DFT results

According to HSE06 with spin–orbit coupling, p-type carriers in BaLaAuTe3 (Cmcm) has a Seebeck coefficient at 600 K and a carrier concentration of 1e+18 cm⁻³ of 501 μV K⁻¹, a Seebeck coefficient at 600 K and a carrier concentration of 1e+19 cm⁻³ of 309 μV K⁻¹, a Seebeck coefficient at 600 K and a carrier concentration of 1e+20 cm⁻³ of 154 μV K⁻¹ and a Seebeck coefficient at 600 K and a carrier concentration of 1e+21 cm⁻³ of 45 μV K⁻¹. At the HSE06 with spin–orbit coupling level, electrons as charge carriers in Ba3MoO6 (R-3) shows a Seebeck coefficient at 600 K and a carrier concentration of 1e+18 cm⁻³ of -705 μV K⁻¹, a Seebeck coefficient at 600 K and a carrier concentration of 1e+19 cm⁻³ of -507 μV K⁻¹, a Seebeck coefficient at 600 K and a carrier concentration of 1e+20 cm⁻³ of -310 μV K⁻¹ and a Seebeck coefficient at 600 K and a carrier concentration of 1e+21 cm⁻³ of -124 μV K⁻¹.